LDA (VWN) gives ordered Ge₀.₅Si₀.₅C (space group #187) (+1% strain along the [112̄0] axis, no transverse cell relaxation) a computed bandgap of 1.47 eV.